{"compound": "the first transition state in the aqueous cleavage of the Sn-N bond of SnF3-NHSn(OH)3 (a cluster model of the oxidised surface of a nitride of Sn) by H3PO4", "system": "3 further explicit waters, etchant at 1 mol/L, a path on which the metal first binds the new group; at this point: Sn-O forms", "method": "B3LYP-D4/C-PCM", "Sn–N(leaving group) distance [Å]": 2.117, "modulus of the imaginary frequency ωi [cm⁻¹]": 61, "tin–oxygen separation along the forming bond [Å]": 3.091, "attack angle relative to the bond to the leaving group [°]": 76}
{"compound": "gas-phase protolysis Sn(N(CH3)2)4 + HCl → Sn(N(CH3)2)3Cl + HN(CH3)2", "method": "ωB97X-D3(BJ)", "Sn–N bond distance (reacting bond, first reactant) [Å]": 2.01, "Mayer bond index for the Sn-N bond that reacts in the first reactant": 0.87, "net charge on the Sn atom in reactant 1 by Hirshfeld partitioning [e]": 0.66, "internuclear distance of the reacting H–Cl bond in the second reactant [Å]": 1.28, "MBO of the reacting H–Cl bond in reactant 2": 0.99}